DFT results

Q: What does r2SCAN meta-GGA give for a germanium atom occupying a gallium lattice site (Ge_Ga) in β-gallium(III) oxide in C2/m (tetrahedral Ga site, charge +1)?
A: The Ge displacement from the ideal lattice site is 0.01 Å.

Q: What does r²SCAN+rVV10 give for the reaction C4H12NSi* + H2 → C4H13NSi + H* at a full inhibitor layer of bis(dimethylamino)dimethylsilane (bound by SiMe2(NMe2)2 → SiC4H12N* + C2H6N*; 1.1 per nm²) on bare TiN(100) slab (1.78 nm² cell) (remark: this method missed its lab check on layers' densities and losses; its electronic state is in doubt; other bonds change too)?
A: The activation barrier from the adsorbed state is 2.37 eV, the apparent activation energy relative to the separated reactants is 2.30 eV, the ΔE, separated reactants → adsorbed products is 0.83 eV and the product desorption energy is 1.26 eV.

Q: What does ωB97M-V//r²SCAN+rVV10 give for the reaction O-H* + Si2H6 → O-SiH2(SiH3)* + H2 on amorphous Al2O3 with 7.2 OH per nm² (1.11 nm² cell) (remark: r2SCAN+rVV10 missed its lab check on barriers; one patch of a glass that a learned potential made; the slab has a lower form)?
A: The apparent activation energy relative to the separated reactants is 0.55 eV.

Q: What does RPBE ΔSCF on r²SCAN+rVV10 geometries give for a C atom (bonded to N and 2 C) of intact adsorbed aniline on adsorbate-free Ru (0001) facet (coverage 0.99 per nm²) (remark: not checked against measurements)?
A: The core-level C 1s binding-energy shift (relative to C bonded to N and 2 C in gaseous aniline, after adding the adsorbate-free surface's work function) is -0.49 eV.

Task: estimate the r2SCAN meta-GGA result for the F–F complex, with each F sitting off-centre in its own Al vacancy, in aluminum in Fm-3m (108-site supercell, 2.27 Å apart, on lattice sites 3.99 Å apart, sharing 2 host neighbours, each F beside 3 Al).
Answer: relaxation volume change ΔV_rel on pairing 0.1 Å^3, maximum host-atom displacement 0.22 Å, Bader charge on F -1.02 e, nearest F–Al separation 1.94 Å and displacement of F from the ideal lattice site 1.50 Å

Task: estimate the transition-state theory on CCSD(T)//PBE0-D3(BJ) result for the gas-phase reaction SiMe(OMe)3 + HF → SiF(OMe)3 + CH4 (remark: not checked against measurements; the barrier from the reactants' complex may be much higher).
Answer: common logarithm of the pseudo-unimolecular rate constant in s⁻¹ at 200 °C with the co-reactant at 100 Pa -14.3, common logarithm of the pseudo-unimolecular rate constant in s⁻¹ at 300 °C with the co-reactant at 100 Pa -11.4 and common logarithm of the pseudo-unimolecular rate constant in s⁻¹ at 400 °C with the co-reactant at 100 Pa -9.4

Q: What does r²SCAN+rVV10 give for MgCp2 adsorbed on fluorinated monoclinic HfO2(001), with 7.6 bridging F per nm² (coverage 0.95 per nm², intact) (remark: not checked against measurements; partly dissociated, with a bond stretched by over 18%; one of several forms of this termination; the surface is metastable, as it has a lower form)?
A: The E_ads (negative for stable adsorption) is -1.61 eV.

Task: estimate the ωB97M-V//ωB97X-D3(BJ) result for gaseous ZnCl(OPh) (name: chloro(phenoxo)zinc) (remark: not checked against measurements).
Answer: vertical IP 8.27 eV, IP_ad 7.97 eV, EA (vertical) 0.07 eV, adiabatic EA 1.18 eV and anion vertical detachment energy 2.59 eV

Q: What does HSE06 on r²SCAN geometries give for an O atom (bonded to 3 In and 1 Ga; 3.67 Å from the defect) at an O vacancy holding one H (charge +1; as H on metal; the missing O was bonded to 3 In and 1 Ga; nearest metals Ga at 1.9 Å, In at 2.5 Å, In at 2.5 Å, In at 2.6 Å and Ga at 3.3 Å) in amorphous InGaZnO4 of low density (5.53 g/cm³) (remark: such values missed their lab check; a learned potential made the glass)?
A: The NQCC C_Q for ¹⁷O is 1.57 MHz.

Q: What does r²SCAN+rVV10 give for the band of the bend of OH bonded to Si (2 modes per cell) at the reacting site after the step O-H* + SiMe3(NMe2) → O-SiMe3* + HNMe2 on 4H-SiC(0001), with one OH on each top Si atom (1.0 nm² cell) (remark: not checked against measurements; an idealized termination; the product may have lower forms)?
A: The infrared intensity per cell for polarization perpendicular to the surface is 38 km/mol.

Q: What does r²SCAN+rVV10 give for Mo(C6H6)2 adsorbed on a full inhibitor layer of aniline (bound by aniline → C6H6N* + ½ H2; 2.0 per nm²), less one molecule per cell, on bare (110) face of tungsten (1.48 nm² cell)?
A: The shortest C–W distance between the molecule and the surface (C in the molecule, W in the surface) is 2.18 Å, the shortest Mo–W distance between the molecule and the surface (Mo in the molecule, W in the surface) is 2.55 Å, the Δz of the precursor's Mo from the undisturbed layer's top heavy atom, positive above it is -0.3 Å and the net charge of the adsorbed molecule by Bader charge analysis is -2.06 e.

Q: What does HSE06 hybrid DFT give for interstitial O in amorphous In-Ga-Zn oxide (In:Ga:Zn = 1:4:1) (at a site where it rests at charge 0 as a peroxide ion, with O bonded to In at 2.17 Å, In at 2.23 Å, and O bonded to Ga at 1.93 Å, Ga at 2.02 Å) (remark: a learned potential made the glass; not checked against measurements, and a related check on crystals missed; a single hole may be bound too weakly; one site in one model)?
A: The effective two-electron correlation energy (U_eff) is -0.65 eV.

Q: What does RPBE on rescaled r²SCAN geometries give for S bound to a monovacancy in molybdenum in Im-3m (vacancies in equilibrium, under 1 bar of S2, if no compound forms) (remark: not checked against measurements)?
A: The common logarithm of the equilibrium S-to-host atom ratio in solid solution at 100 °C is -15.6, the common logarithm of the equilibrium S-to-host atom ratio in solid solution at 400 °C is -10.1 and the common logarithm of the equilibrium S-to-host atom ratio in solid solution at 800 °C is -7.5.

Task: estimate the a collision-limit estimate on PBE0-D3(BJ) result for the gas-phase reaction GeCl3(OH) → GeCl3 + OH (remark: not checked against measurements).
Answer: log₁₀ of the upper-bound high-pressure-limit rate coefficient in s⁻¹ at 200 °C -25.2, log₁₀ of the upper-bound high-pressure-limit rate coefficient in s⁻¹ at 300 °C -17.8 and log₁₀ of the upper-bound high-pressure-limit rate coefficient in s⁻¹ at 400 °C -12.5

Task: estimate the GGA-PBEsol result for randomly placed Si vacancies in Ni2Si in Pnma (3.1 per 100 lattice sites, or 9% of the Si sites).
Answer: shortest Si–Si distance 2.94 Å, shortest Si–Ni distance 2.23 Å and shortest Ni–Ni distance 2.41 Å

Q: What does PBE0-D3(BJ)/SMD//B3LYP-D4 give for Si-N bond breaking in silicon nitride (modeled by the cluster SiF3-NHSiH3) by an aqueous etchant of HF plus H3PO4 (3 further explicit waters, etchant at 1 mol/L, its parts already together, an alternative to the lowest path found, associative path) (remark: this method missed its lab check; rough, as a constrained structure stands in for a saddle; the vibrations don't confirm a saddle; ωB97M-V's Si-N barriers are far below those from measured etch rates)?
A: The ΔG‡(25 °C, largest rise from reactants or any earlier minimum) is 52.1 kJ mol⁻¹.

Q: What does CCSD(T) with measured sublimation enthalpies and rev-vdW-DF2's formation energy of the solid give for the reaction 2 Ru(EtCp)2(g) + 3 SiH2Cl2(g) → Ru2Si3(s) + 4 cyclo[C(CHCH3)CHCHCHCH](g) + 2 H2(g) + 6 HCl(g)?
A: The 298 K reaction enthalpy is 6.40 eV.

Task: estimate the optB88-vdW//rev-vdW-DF2 result for decomposition of adsorbed RhCl(CO) to adsorbed RhCl and adsorbed CO on Al/Rh-terminated RhAl(110) (remark: the same calculation in rev-vdW-DF2 missed its lab check).
Answer: activation energy (Ea) relative to the adsorbed reactant state 0.89 eV

Task: estimate the transition-state theory on r²SCAN+rVV10 result for the reaction Ru(chd)(CO)3 → Ru(chd)(CO)2* + CO (Ru(chd)(CO)3 = tricarbonyl(1,3-cyclohexadiene)ruthenium) at a full inhibitor layer of acetic acid (bound by AcOH + NH2* → C2H3O2* + NH3; 4.3 per nm²), less one molecule per cell, on amorphous Si3N4 with 4.3 NH2 and 4.3 NH per 100 Å² of surface (1.16 nm² cell, gas at 10 Pa) (remark: not checked against measurements; an unconfirmed saddle; its edge-sharing tetrahedra may be unusually reactive; one patch of a glass that a learned potential made; the slab has a lower form; with estimated vibrations).
Answer: Ea(from adsorbed state, 250 °C) in the Arrhenius rate law 1.67 eV, log10(ν / s⁻¹) of the reaction out of the adsorbed state at 250 °C 13.8, log10 k_fwd (k_fwd in s⁻¹, adsorbed reactant) at 250 °C -2.3, decadic logarithm of the reverse reaction rate constant, k in s⁻¹, at 250 °C 7.7 and log10 of the reaction probability per surface collision at 250 °C -13.7

Q: What does LAK on r²SCAN geometries give for a Ga atom (bonded to 4 O; 2.92 Å from the defect) at an O vacancy holding two H (charge 0; as two H on metals; the missing O was bonded to 1 In, 2 Ga and 1 Zn; nearest metals Zn at 1.9 Å, Ga at 2.0 Å, In at 2.2 Å, Ga at 3.0 Å and Ga at 3.2 Å) in In-Ga-Zn oxide (amorphous, 1:2:1 metal atomic ratio) (remark: such values missed their lab check; a learned potential made the glass; includes a lasting rearrangement of the glass)?
A: The ⁷¹Ga quadrupole coupling constant (C_Q) is 14.3 MHz.

Task: estimate the rev-vdW-DF2 result for the surface reaction BHOCH(CH2N(CH3)2)(CH3)(ads) → BOCH(CH2N(CH3)2)(CH3)(ads) + H(ads) on Cu(111) (remark: not checked against measurements).
Answer: surface reaction energy ΔE, each adsorbate in its own cell 0.04 eV

Q: What does BEEF-vdW on rescaled rev-vdW-DF2 geometries give for Ta in place of one Nb atom 0.7 Å below the Si-terminated NbSi2(10-12) surface (remark: the same calculation in rev-vdW-DF2 missed its lab check on pure metals)?
A: The reaction energy ΔE for host + Ta(s) → Ta-substituted host + Nb(s) is 0.27 eV and the solute segregation energy (zero at the corresponding site 4.1 Å deep, negative where this site is more stable) is 0.07 eV.

Q: What does HSE06 on r²SCAN geometries give for an O atom (neighbours Ga at 1.88 Å (which has 4 O), In at 2.06 Å (5 O), Ga at 2.17 Å (4 O); 2.84 Å from the defect) at an O vacancy holding one H (charge +1; as H on metal; the missing O was bonded to 1 In and 2 Ga; nearest metals Ga at 1.8 Å, Ga at 2.2 Å, In at 2.5 Å, Ga at 2.8 Å and In at 3.6 Å) in amorphous In-Ga-O with In:Ga = 1:1 (remark: such values missed their lab check; a learned potential made the glass)?
A: The NQCC C_Q for ¹⁷O is 5.73 MHz and the asymmetry parameter η of the electric field gradient tensor is 0.60.

Task: estimate the B2GP-PLYP-D3(BJ)//ωB97X-D3(BJ) result for the gas-phase dissociative ionization e⁻ + Si3Cl8 → SiCl3SiClSiCl3⁺ (rearranged) + Cl + 2 e⁻ (parent molecule: octachlorotrisilane) (remark: not checked against measurements).
Answer: thermochemical threshold Eth(0 K) 11.94 eV

Task: estimate the ωB97M-V//ωB97X-D3(BJ) result for the gas-phase dissociative electron attachment e⁻ + OiPr → Me2CO + H⁻ (parent molecule: isopropoxyl radical) (remark: not checked against measurements).
Answer: thermochemical threshold Eth(0 K) -0.30 eV

Task: estimate the ωB97X-D3(BJ) result for gaseous cod (name: 1,5-cyclooctadiene).
Answer: minimum Hirshfeld group charge q(CH) -0.03 e, maximum Hirshfeld partial charge among the CH groups -0.02 e, minimum Hirshfeld group charge q(CH2) 0.02 e and maximum Hirshfeld partial charge among the CH2 groups 0.03 e

Task: estimate the r2SCAN meta-GGA result for hydrogen in an interstitial position adjacent to a boron atom occupying an aluminum lattice site (H_i–B_Al) in wurtzite aluminum nitride in P6_3mc (charge -1, Cs symmetry, local vibrational mode: the 5th highest of 5, mostly of atoms other than the defect's H and B, in a phonon gap) (remark: its lab check passed, but had no case like this).
Answer: harmonic frequency 592 cm^-1

Q: What does LC-ωPBE-D3(BJ)/SMD//B3LYP-D4 give for the Si-N bond-breaking reaction in wet etching of silicon nitride by aqueous H3PO4 plus H3O⁺ (cluster model Si(NH2)3-NH2) (3 further explicit waters, etchant at 1 mol/L, its parts already together, associative path) (remark: this method missed its lab check; the change with temperature is unreliable; probably overstates the barrier, as another protonated group would leave first; ωB97M-V's Si-N barriers are far below those from measured etch rates)?
A: The log10(k_Eyring/s⁻¹) per bond at 80 °C with 1 mol/L pre-associated etchant is -0.5 and the log10(k_Eyring/s⁻¹) per bond at 160 °C with 1 mol/L pre-associated etchant is 2.1.

Task: estimate the optB86b-vdW result for a two-quintuple-layer α-In2Se3 slab (tetrahedral sides adjoining the van der Waals gap) during interlayer slip from AcBbA-BcCaB to AcBbA-CaAbC (at +1% biaxial strain, sites lettered from the bottom, anions in capitals) (remark: not checked against measurements; a layer's own planes slip at some shifts, so it may keep its form only by symmetry; sensitive to the choice of valence shells).
Answer: interlayer binding energy Eb 18.76 meV Å⁻² and maximum interlayer shear stress 325 MPa

Task: estimate the r²SCAN on r²SCAN+rVV10 geometries result for a C atom (bonded to 2 H, C and Al; C-C 1.53 Å, C-Al 1.97 Å; one of 2 alike) of intact adsorbed AlEt3 on α-cristobalite SiO2(101) slab terminated by 2.4 Me3SiO and 2.4 OH groups per nm² of surface (coverage 0.61 per nm²) (remark: one of several forms of this termination).
Answer: ground-state Bader charge of C -0.63 e, Bader charge on core-ionised C, counting the hole's positive charge -1.29 e and increase in the adsorbate's Bader electron population with the core hole (an overestimate of the charge transfer) 0.11

Q: What does PBE0-D3(BJ)//ωB97X-D3(BJ) give for the gas-phase ion-pair formation e⁻ + GaMe(OMe) → Ga(OMe)⁺ + CH3⁻ + e⁻ (remark: not checked against measurements)?
A: The thermochemical threshold Eth(0 K) is 9.86 eV.

Task: estimate the B2GP-PLYP-D3(BJ)//ωB97X-D3(BJ) result for gaseous Ta(OMe)5 (name: pentamethoxotantalum) (remark: not checked against measurements).
Answer: vertical IP 9.76 eV and IP_ad 8.24 eV